{"formula": "CH2CHC(O)CHCCHC* → CHCHC(O)CHCCHC* + H* on Ru(0001)", "xc": "harmonic transition-state theory on r2SCAN+rVV10//rev-vdW-DF2", "remark": "the same calculation in rev-vdW-DF2 missed its lab check on barriers", "log10 of the forward rate constant in s⁻¹ (200 °C)": 10.1, "log10 of the forward rate constant in s⁻¹ (300 °C)": 10.6, "log10 of the forward rate constant in s⁻¹ (400 °C)": 11.0, "log10 of the backward rate constant in s⁻¹ (300 °C, per site at unit coverages)": 7.0}
{"formula": "reaction Mo((CH3)3CN)2Cl* → Mo((CH3)3CN)2* + Cl* on Mo(110)", "xc": "harmonic transition-state theory on RPBE//rev-vdW-DF2", "remark": "the barrier may be too low, as DFT didn't follow the whole path", "log10 of the forward rate constant in s⁻¹ (200 °C)": 6.2, "log10 of the forward rate constant in s⁻¹ (300 °C)": 7.3, "log10 of the forward rate constant in s⁻¹ (400 °C)": 8.0}